{"compound": "ThRu₃C", "space_group": "No. 221", "method": "r2SCAN meta-GGA", "shear modulus [GPa]": 111, "Young's modulus [GPa]": 288}
{"compound": "Li₄MgP₂", "space_group": "No. 160", "method": "r2SCAN meta-GGA", "shear modulus [GPa]": 42, "Young's modulus [GPa]": 99}
{"compound": "FrUTaO₆", "space_group": "No. 76", "system": "ISPIN = 1", "method": "r2SCAN meta-GGA", "shear modulus [GPa]": 56.8, "Young's modulus [GPa]": 139}
{"compound": "NaCaTi₂VSiO₁₀", "space_group": "No. 5", "method": "r2SCAN meta-GGA", "shear modulus [GPa]": 55.7, "Young's modulus [GPa]": 140}
{"compound": "Tl₃SeCl", "space_group": "No. 62", "method": "r2SCAN+rVV10", "shear modulus [GPa]": 5.3, "Young's modulus [GPa]": 14.9}
{"compound": "ordered Cs₀.₅Rb₀.₅N₃", "space_group": "No. 127", "method": "r2SCAN meta-GGA", "shear modulus [GPa]": 8, "Young's modulus [GPa]": 21}
{"compound": "TlGaO3", "space_group": "P63/mmc", "method": "r2SCAN meta-GGA", "shear modulus [GPa]": 61, "Young's modulus [GPa]": 164}
{"compound": "NaLi3Zn2Cl8", "space_group": "P1", "method": "r2SCAN+rVV10", "shear modulus [GPa]": 5.2, "Young's modulus [GPa]": 14}
{"compound": "Mo2Ga3B2", "space_group": "Cmmm", "method": "r2SCAN meta-GGA", "shear modulus [GPa]": 83.8, "Young's modulus [GPa]": 220}
{"compound": "MnF4", "space_group": "I41/a", "method": "r2SCAN+U", "shear modulus [GPa]": 19, "Young's modulus [GPa]": 47}
{"compound": "Ca₂ZnN₂", "space_group": "No. 139", "method": "r2SCAN+rVV10", "shear modulus [GPa]": 50, "Young's modulus [GPa]": 126}
{"compound": "Dy₅S₆", "space_group": "No. 12", "method": "r2SCAN meta-GGA", "shear modulus [GPa]": 51, "Young's modulus [GPa]": 126}
{"compound": "LiBeAs", "space_group": "No. 129", "method": "r2SCAN meta-GGA", "shear modulus [GPa]": 38, "Young's modulus [GPa]": 92}
{"compound": "2H-LiTaS2", "space_group": "P63/mmc", "method": "r2SCAN meta-GGA", "shear modulus [GPa]": 61, "Young's modulus [GPa]": 150}
{"compound": "Fe₄ZnB₄", "space_group": "No. 115", "method": "r2SCAN meta-GGA", "shear modulus [GPa]": 135.8, "Young's modulus [GPa]": 329}
{"compound": "Na₂Pd₄TlIn", "space_group": "No. 123", "method": "r2SCAN meta-GGA", "shear modulus [GPa]": 35, "Young's modulus [GPa]": 94}
{"compound": "Cs₂S₂", "space_group": "No. 55", "method": "r2SCAN+rVV10", "shear modulus [GPa]": 8.5, "Young's modulus [GPa]": 22}
{"compound": "LuMgCo₂B₈", "space_group": "No. 38", "method": "r2SCAN meta-GGA", "shear modulus [GPa]": 168.2, "Young's modulus [GPa]": 398}
{"compound": "ordered Cs₀.₅Rb₀.₅OCN", "space_group": "No. 28", "method": "r2SCAN meta-GGA", "shear modulus [GPa]": 9, "Young's modulus [GPa]": 24}
{"compound": "Ba₂Sr₂Ti₃GeO₁₂", "space_group": "No. 224", "method": "DFT (PBEsol)", "shear modulus [GPa]": 118, "Young's modulus [GPa]": 291}
{"compound": "ScReB₂", "space_group": "No. 62", "method": "r2SCAN meta-GGA", "shear modulus [GPa]": 151.2, "Young's modulus [GPa]": 374}
{"compound": "NaPd2In", "space_group": "I4/mmm", "method": "r2SCAN meta-GGA", "shear modulus [GPa]": 36, "Young's modulus [GPa]": 95}
{"compound": "CrB-type ZrSi", "method": "r2SCAN meta-GGA", "shear modulus [GPa]": 98.2, "Young's modulus [GPa]": 242}
{"compound": "Cs₂OsONI₅", "space_group": "No. 107", "method": "r2SCAN+rVV10", "shear modulus [GPa]": 6.1, "Young's modulus [GPa]": 15.6}